Calculated properties

- orthorhombic Sr3Zn (Cmcm, no. 63): r2SCAN logarithmic volume derivative of the magnetic moment -0.25
- tetragonal Sc2CuSb4 (P-4m2, no. 115): r2SCAN CIE L* 78, a* 0.00, CIELAB yellow-blue coordinate b* -2, CIELAB chroma C* 2
- La3SeS2 (P-3m1): r2SCAN+rVV10 11 component of the elastic stiffness tensor in Voigt notation 135 GPa, 12 component of the elastic stiffness tensor in Voigt notation 46.8 GPa, 13 component of the elastic stiffness tensor in Voigt notation 68.5 GPa, 33 component of the elastic stiffness tensor in Voigt notation 112 GPa, 44 component of the elastic stiffness tensor in Voigt notation 67.0 GPa, 14 component of the elastic stiffness tensor in Voigt notation 32.4 GPa
- Sr2CoUO6 (P21/c): r2SCAN+U shifted to the HSE06 gap refractive index in the long-wavelength limit 2.07, ε∞ 4.29, 589 nm refractive index 2.13, long-wavelength Δn 0.010, birefringence value (Δn) at λ = 589 nm 0.011, reciprocal dispersive power 22